Crystal & Symmetry & System & Theory & Remark & Result & experiment \\
\hline
θ-TaN (11$\bar{2}$0) surface & - & 8.9 Å film & GGA-PBE & - & nearest-neighbor distance averaged over all atoms 2.163 Å; film thickness (nucleus to nucleus) 7.203 Å; closest atom–atom distance 2.067 Å & - \\
pyrite PdSe$_2$ (100) surface & - & 12.4 Å film & GGA-PBEsol & - & D(E) averaged from about 0.2 eV below to about 0.2 eV above E$_F$ 0.467 states/eV per atom & - \\
ZrSn$_2$GeSi$_2$N$_8$ & No. 6 & - & HSE06@PBE & - & calculated band gap 2.58 eV & - \\
ZrTiC2 & P4/mmm & neutral C vacancy (next to 4 Ti and 2 Zr), 32-atom cell & r²SCAN & - & D(E) averaged from about 0.4 eV below to about 0.4 eV above E$_F$ 0.230 states/eV per atom & - \\
Mg6SeS2Te3 & P-62m & - & r²SCAN+D3(BJ) & doubtful: it includes the strain energy of another functional's geometry & heat of formation -1.25 eV per atom & - \\
TiRuO$_4$ & No. 113 & V$_\text{O}^{×}$ (next to 2 Ru and 1 Ti), 24-atom cell & r²SCAN & - & D(E) averaged from about 0.4 eV below to about 0.4 eV above E$_F$ 0.444 states/eV per atom & - \\
Cd3ZnTe3S & R3m & - & HSE06@PBE & - & calculated band gap 1.44 eV & - \\
HfO$_2$ (100) surface & No. 29 & 10.4 Å film & HSE06@PBE & - & electron affinity 2.46 eV & HfO2 (phase not stated): electron affinity 2.5 eV \\
BaTaS$_3$ (10$\bar{1}$0) surface & No. 194 & 12.0 Å film & GGA-PBEsol & - & calculated band gap 0.00 eV & - \\
NbMo (100) surface & No. 10 & 3.7 Å film & GGA-PBEsol & - & D(E) averaged from about 0.2 eV below to about 0.2 eV above E$_F$ 1.150 states/eV per atom & - \\
CoPtNi2Si4 & P21/m & (100) surface, 7.7 Å film & optB86b-vdW & - & work function Φ 5.22 eV & - \\
ordered CdSe$_{0.5}$Te$_{0.5}$ & No. 156 & As$_\text{Se}$, 1 in 9 & PET-OMAD-S+D3(BJ) (machine-learned potential) & - & ΔE$_{sub}$ 1.47 eV & - \\
galena (PbS) & - & (110) surface plane, 6.4 Å film & GGA-PBE & - & nearest-neighbor distance averaged over all atoms 2.921 Å; film thickness (nucleus to nucleus) 4.010 Å; closest atom–atom distance 2.921 Å & - \\
MgHfO$_3$ & No. 161 & - & rSCAN & - & calculated band gap 5.55 eV & - \\
Ti2SiGe & C2/m & (010) surface, 3.7 Å film & GGA-PBE & - & nearest-neighbor distance averaged over all atoms 2.626 Å; film thickness (nucleus to nucleus) 2.379 Å; closest atom–atom distance 2.543 Å & - \\
ordered Si$_{1.5}$Ge$_{0.5}$C & No. 4 & - & rSCAN & - & D(E) averaged from about 0.4 eV below to about 0.4 eV above E$_F$ 0.100 states/eV per atom & - \\